First-principles data

Compound; Space group; System; Method; Result
triclinic Zr₂ON₂; No. 1; electron transport; r2SCAN with spin–orbit coupling; "peak relaxation-time-normalized power factor at 300 K 3.4 ×10¹⁰ W/(m K² s); peak relaxation-time-normalized power factor at 600 K 9.7 ×10¹⁰ W/(m K² s); peak relaxation-time-normalized power factor at 900 K 16 ×10¹⁰ W/(m K² s)"
ErPd3S4; Pm-3n; -; r²SCAN; "first-neighbor distance r(Pd–S) 2.35 Å; first-neighbor distance r(Er–S) 2.88 Å"